Simulation summary

Task: estimate the DFT (LDA) result for Bi3FeO (space group Pm-3m) (remark: not the ground state; doubtful).
Answer: magnetic moment 0.47 μB per atom

Q: What does PET-OMAD-S (machine-learned potential) give for TaNb2W2V (space group Cmmm)?
A: The formation energy is 0.01 eV per atom.